## orthorhombic Ti4O in Pmmm, (100) facet, top layer Ti6O, then Ti6O2
r²SCAN results
work function: 4.22 eV